Simulation summary

formula, space group, case, method, avg. screening shift (Pt 4f7/2) [eV]
ThPtP, "P-6m2, no. 187", element: Pt, r2SCAN meta-GGA, 0.74
Pt3Bi2Te2, "R-3m, no. 166", element: Pt, r2SCAN meta-GGA, 0.65